compound, symmetry, method, volume [Å³/atom]
La2Au6Tl, "P-3m1, trigonal", r²SCAN, 23
Hf2Pt2S3Se5, "P3m1, trigonal", rev-vdW-DF2, 22